Computed values

Q: What does LAK on r2SCAN geometries give for an O atom (neighbours Ga at 1.89 Å (which has 6 O), In at 2.11 Å (5 O), In at 2.26 Å (4 O); 2.88 Å from the defect) at an O vacancy (charge 0; the missing O was bonded to 2 In and 1 Ga; nearest metals Ga at 1.7 Å, In at 1.9 Å, In at 2.7 Å, In at 3.5 Å and In at 3.6 Å) in InGaZnO4 in the amorphous state (remark: such values missed their lab check; a learned potential made the glass)?
A: The ¹⁷O quadrupole coupling constant (C_Q) is 3.70 MHz and the asymmetry ηQ of the quadrupole coupling tensor is 0.33.

Q: What does HSE06 on r2SCAN geometries give for an O atom (bonded to 1 In and 2 Ga; 2.76 Å from the defect) at interstitial H (charge +1; as a hydroxyl; nearest metals Ga at 2.4 Å, In at 2.6 Å, In at 2.6 Å, In at 2.9 Å and In at 3.2 Å) in amorphous In-Ga mixed oxide with a molar In-to-Ga ratio of 1:1 (remark: such values missed their lab check; a learned potential made the glass)?
A: The ¹⁷O quadrupole coupling constant (C_Q) is 5.70 MHz.

Q: What does r²SCAN give for an O atom (bonded to 2 In and 1 Zn at 1.91 to 2.10 Å) in amorphous mixed oxide of indium, gallium and zinc in the atomic proportions 4:1:1 (defect-free, melt-quenched sample 2) (remark: such values missed their lab check; a learned potential made the glass; the sign means little, as η is near 1)?
A: The ¹⁷O quadrupole coupling constant (C_Q) is 3.91 MHz and the asymmetry ηQ of the quadrupole coupling tensor is 0.90.

Q: What does HSE06 on r2SCAN geometries give for an O atom (bonded to 1 In, 1 Ga and 1 Zn; 3.77 Å from the defect) at an O vacancy (charge +2; the missing O was bonded to 1 In, 1 Ga and 1 Zn; nearest metals Ga at 1.9 Å, In at 2.1 Å, Zn at 2.3 Å, Zn at 3.2 Å and Zn at 3.3 Å) in amorphous In-Ga-Zn oxide (In:Ga:Zn = 1:1:4) (remark: such values missed their lab check; a learned potential made the glass; includes a lasting rearrangement of the glass)?
A: The ¹⁷O quadrupole coupling constant (C_Q) is 5.79 MHz.

Task: estimate the HSE06 on r2SCAN geometries result for an O atom (bonded to 2 In, 1 Ga and 1 Zn at 1.90 to 2.17 Å) in amorphous mixed oxide of indium, gallium and zinc in the atomic proportions 4:2:3 (defect-free, melt-quenched sample 1) (remark: such values missed their lab check; a learned potential made the glass).
Answer: ¹⁷O quadrupole coupling constant (C_Q) 1.78 MHz

Q: What does HSE06 on r2SCAN geometries give for an O atom (bonded to 2 In and 1 Zn at 1.93 to 2.17 Å) in amorphous mixed oxide of indium, gallium and zinc in the atomic proportions 1:1:2 (defect-free, melt-quenched sample 2) (remark: such values missed their lab check; a learned potential made the glass)?
A: The ¹⁷O quadrupole coupling constant (C_Q) is 6.54 MHz.

Q: What does LAK on r2SCAN geometries give for an O atom (bonded to 2 In, 1 Ga and 1 Zn at 1.90 to 2.20 Å) in amorphous mixed oxide of indium, gallium and zinc in the atomic proportions 3:2:1 (defect-free, melt-quenched sample 2) (remark: such values missed their lab check; a learned potential made the glass)?
A: The ¹⁷O quadrupole coupling constant (C_Q) is 1.46 MHz.

Q: What does r2SCAN with semicore states give for an O atom (bonded to 1 In, 1 Ga and 1 Zn at 1.81 to 2.04 Å) in amorphous mixed oxide of indium, gallium and zinc in the atomic proportions 2:2:1 (defect-free, melt-quenched sample 5) (remark: such values missed their lab check; a learned potential made the glass)?
A: The ¹⁷O quadrupole coupling constant (C_Q) is 6.31 MHz.